| Compound | Space group | Theory | Result | experimental value |
|---|---|---|---|---|
| Sn₃HfTi₂O₉ | P4mm | PBE | crystal density 6.089 g/cm3; ⟨dNN⟩ 2.005 Å; a-axis length 3.887 Å; average distance from the Sn site to its 4 nearest neighbors 2.397 Å | - |
| ilmenite magnesium metastannate | - | PBEsol | crystal density 5.602 g/cm3; ⟨dNN⟩ 2.041 Å; a-axis length 5.274 Å; cell parameter along the c axis 14.10 Å; average distance from the Mg site to its 6 nearest neighbors 2.129 Å | a = 5.25, c = 14.09 Å (ilmenite, X-ray diffraction) |